r2SCAN gives Ni2PdP in Cmcm a bulk modulus K of 202 GPa.
r2SCAN gives Ca2Rh3PdSb4 in P-4m2 an Im ε_inter at ħω = 3 eV of 6.4 and an Im ε_inter at ħω = 5 eV of 7.1.
r2SCAN+rVV10 predicts that Bi2O2IBr in P4mm has an atomic volume of 23 Å³/atom.
r2SCAN predicts that CaZrRuO6 in P-31c, #163 has an occupation n_4d per Zr atom of 1.7, a barycentre of the filled part of the Zr 4d band referenced to the Fermi energy of -3.70 eV, an occupation n_4d per Ru atom of 5.4, a barycentre of the filled part of the Ru 4d band referenced to the Fermi energy of -4.89 eV, an occupation n_2p per O atom of 4.9 and a barycentre of the filled part of the O 2p band referenced to the Fermi energy of -2.79 eV.